Computed values

When Cu$_{5}$Au$_{2}$ (C2/m) is calculated with r2SCAN meta-GGA, the CIELAB lightness L* is 84, the redness (a*) is 0.00, the CIELAB b* is 9 and the colour coordinate C* (CIELAB) is 9.

We ran r2SCAN meta-GGA on Sc$_{2}$Pd$_{3}$Cu$_{2}$ (C2/m) and found that its ε$_{2}$^inter(0.5 eV) is 54, its ε$_{2}$^inter(0.75 eV) is 41, its ε$_{2}$^inter(1 eV) is 29, its ε$_{2}$^inter(1.25 eV) is 20, its ε$_{2}$^inter(1.5 eV) is 18 and its ε$_{2}$^inter(2 eV) is 15.

We ran r2SCAN meta-GGA on Sc$_{2}$MnAl (P4/mmm) and found that its magnetic moment on the scandium atom is -0.26 μ_B and its magnetic moment on the manganese atom is 3.88 μ_B.

We ran r2SCAN+rVV10 on AgPaI$_{6}$ (C2/m) and found that its ⟨q$_{Bader}$⟩(Ag) is 0.41 e, its ⟨q$_{Bader}$⟩(Pa) is 2.13 e and its ⟨q$_{Bader}$⟩(I) is -0.42 e.

When Ba$_{2}$Cu$_{2}$FeF$_{12}$ (P$\bar{1}$) is calculated with r2SCAN+U, the average volume per atom is 13.3 Å^3/atom.

We ran r2SCAN meta-GGA on ordered In$_{0.5}$Ga$_{0.5}$F$_{2}$ (C2/c) and found that its stiffness coefficient c$_{44}$ is 52.7 GPa, its stiffness coefficient c$_{55}$ is 20.3 GPa, its stiffness coefficient c$_{66}$ is 26.2 GPa, its stiffness coefficient c$_{15}$ is 7.7 GPa, its stiffness coefficient c$_{25}$ is 2.0 GPa and its stiffness coefficient c$_{35}$ is -14.3 GPa.

When Ti4InSiN2 (P-6m2) is calculated with r2SCAN meta-GGA, the ⟨q$_{Bader}$⟩(Ti) is 1.45 e, the ⟨q$_{Bader}$⟩(In) is -0.85 e, the ⟨q$_{Bader}$⟩(Si) is -1.15 e and the ⟨q$_{Bader}$⟩(N) is -1.91 e.

When Tl$_{3}$U$_{2}$NpSe$_{6}$ (C2/m) is calculated with HSE06 hybrid DFT, the calculated minimum direct band gap is 1.14 eV.